According to r2SCAN on HSE06 geometries, a palladium atom occupying a germanium lattice site in rutile germanium dioxide (charge -1, spin 1/2, about C2h symmetry, nucleus: Ge with 6 O at 1.87 to 1.92 Å, 3.42 Å from the atom with the most spin, mean of 2 alike) has a quadrupole coupling eQVzz/h of ⁷³Ge of 12.4 MHz and a net spin on the atom (in its Voronoi cell) of 0.001 electrons.